| Crystal | Case | Functional | Remark | Co 2p3/2 BE shift from the substrate signal [eV] |
|---|---|---|---|---|
| bare Co(0001) slab | surface Co atom (bonded to 9 Co, and to N of the adsorbate; 0.1 Å above the adsorbate-free surface's top heavy atom) beside the adsorbed product of the step NH3 → NH2* + H* (NH3 dissociates at a bond to H), adsorbed at an areal density of 1.19/nm² | PBEsol ΔSCF on r2SCAN+rVV10 geometries | the product may have lower forms; about the mean of a spin-split line | -0.02 |